First-principles data

Ba4LaMg5 (P4/mmm); r²SCAN; lanthanum electric field gradient (EFG) asymmetry parameter: 0.00
TlLaHgTe3 (Cmcm); r2SCAN+rVV10; thallium electric field gradient (EFG) asymmetry parameter: 0.35
In6Ir5La7Ge3 (P-6); r²SCAN; germanium electric field gradient (EFG) asymmetry parameter: 0.12
LaAuCd (P-62m); r²SCAN; lanthanum electric field gradient (EFG) asymmetry parameter: 0.33